Computed values

* Ru-Sn compound RuSn2 (space group I4/mcm): DFT-PBEsol B0 137 GPa